First-principles data

Task: estimate the r2SCAN+rVV10 result for the reaction O-AlMe2* + H2 → O-AlHMe* + CH4 (co-reactant's ligand exchange; following O-H* + AlMe3 → O-AlMe2* + CH4; the grafted Al is bonded to one O and one OH of the surface) on (101) face of α-cristobalite (SiO2) bearing 4.9 single silanols (≡Si–OH) per square nanometre (lateral cell size 1.63 nm²).
Answer: position of the slab's highest filled level on the vacuum scale following the reaction and release of any volatile product -6.91 eV, post-reaction slab LUMO (vs. vacuum, any volatile product removed) -1.56 eV and difference in surface-normal dipole per cell, reacted surface without any gaseous product minus the step's starting surface (positive towards the vacuum) 0.02 e Å